First-principles data

Cs2Rb3TlF6 [C2/m] / r2SCAN / Cs 5p orbital occupancy per atom: 5.9 / occupied Cs 5p band center relative to the valence band maximum: -6.14 eV / Rb 4p orbital occupancy per atom: 6.0 / occupied Rb 4p band center relative to the valence band maximum: -8.45 eV / Tl 6s orbital occupancy per atom: 1.8 / occupied Tl 6s band center relative to the valence band maximum: -2.56 eV
tetragonal Pr4K5Si4O16F [I-4, no. 82] / r2SCAN / K 3p orbital occupancy per atom: 5.9 / occupied K 3p band center relative to the valence band maximum: -11.31 eV / Pr 5d orbital occupancy per atom: 1.2 / occupied Pr 5d band center relative to the valence band maximum: -2.40 eV / Si 3p orbital occupancy per atom: 0.9 / occupied Si 3p band center relative to the valence band maximum: -3.31 eV
monoclinic SnBaO3 [C2/c, no. 15] / r2SCAN / O 2p orbital occupancy per atom: 5.2 / occupied O 2p band center relative to the valence band maximum: -1.74 eV
tetragonal Co2Sr5N4 [P4/ncc, no. 130] / r2SCAN / Co 3d orbital occupancy per atom: 7.6 / occupied Co 3d band center relative to the valence band maximum: -1.72 eV / N 2p orbital occupancy per atom: 4.7 / occupied N 2p band center relative to the valence band maximum: -2.20 eV